Computed values

bare m-HfO2(001) surface, ordered monolayer of the phosphonic acid C4H11O3P (R-PO(OH)2 → RPO3H* + H*, R = butyl, H* on a surface anion) by r2SCAN+rVV10 on rev-vdW-DF2 geometries (remark: not checked against measurements; a small difference, which magnifies errors; at one density or more, includes a rearrangement of the surface; at one density or more, protons moved, so the layer isn't quite the equation's product) → reaction energy per additional molecule as coverage goes from 2.53 to 3.79 nm⁻² (negative if favourable) -3.0 eV
bare Mo(110), ordered monolayer of the sulfonic acid C8H18O3S (R-SO3H → RSO3* + ½ H2, R = octyl) by rev-vdW-DF2 (remark: not checked against measurements; a small difference, which magnifies errors) → reaction energy per additional molecule as coverage goes from 3.58 to 4.09 nm⁻² (negative if favourable) -3.4 eV, reaction energy per additional molecule as coverage goes from 4.09 to 4.77 nm⁻² (negative if favourable) -3.4 eV
bare (111)-oriented copper surface, ordered monolayer of the amine C6H7N (R-NH2 → RNH2*, R = phenyl) by r2SCAN+rVV10 on rev-vdW-DF2 geometries (remark: not checked against measurements; a small difference, which magnifies errors; at one density or more, not every molecule is bonded to the surface) → reaction energy per additional molecule as coverage goes from 3.64 to 4.55 nm⁻² (negative if favourable) -0.8 eV, reaction energy per additional molecule as coverage goes from 4.55 to 5.21 nm⁻² (negative if favourable) 0.6 eV
non-crystalline Al2O3 with 7.2 surface OH groups per square nanometer, inhibitor layer of butyltrihydroxysilane (bound by Si(nBu)(OH)3 + OH* → SiC4H11O3* + H2O), A = 1.11 nm² per cell by r2SCAN+rVV10 (remark: this method missed its lab check on layers' densities and losses; one patch of a glass that a learned potential made; sensitive to the site; the slab has a lower form) → reaction energy per added molecule from 0 to 0.9 per nm² -1.44 eV, reaction energy per added molecule from 0.9 to 1.8 per nm² -1.03 eV, reaction energy per added molecule from 1.8 to 2.7 per nm² -1.00 eV, reaction energy per added molecule from 2.7 to 3.6 per nm² -0.93 eV, reaction energy per added molecule from 3.6 to 4.5 per nm² -0.04 eV
W (110), bare, inhibitor layer of 1,2,4-triazole (bound by triazole → C2H3N3*), A = 1.48 nm² per cell by rev-vdW-DF2//r2SCAN+rVV10 (remark: r2SCAN+rVV10 missed its lab check on layers' densities and losses; sensitive to the site) → reaction energy per added molecule from 0 to 0.7 per nm² -5.03 eV, reaction energy per added molecule from 0.7 to 1.3 per nm² -4.62 eV, reaction energy per added molecule from 1.3 to 2 per nm² -4.39 eV, reaction energy per added molecule from 2 to 2.7 per nm² -4.04 eV, reaction energy per added molecule from 2.7 to 3.4 per nm² -2.77 eV
bare (0001)-oriented ruthenium surface, ordered monolayer of the thiol C12H23F3S (R-SH → RS* + ½ H2, R = 12,12,12-trifluorododecyl) by optB88-vdW on rev-vdW-DF2 geometries (remark: not checked against measurements; a small difference, which magnifies errors) → reaction energy per additional molecule as coverage goes from 3.17 to 3.97 nm⁻² (negative if favourable) -3.2 eV, reaction energy per additional molecule as coverage goes from 3.97 to 4.54 nm⁻² (negative if favourable) -3.7 eV
hydroxylated α-cristobalite SiO2(101) with 4.9 OH/nm² as single silanols, ordered monolayer of the silanetriol C6H8O3Si (O-H* + R-Si(OH)3 → O-Si(OH)2R* + H2O, R = phenyl) by optB88-vdW on rev-vdW-DF2 geometries (remark: not checked against measurements; the silanes aren't cross-linked; a small difference, which magnifies errors; at one density or more, includes a rearrangement of the surface) → reaction energy per additional molecule as coverage goes from 2.45 to 4.90 nm⁻² (negative if favourable) -0.9 eV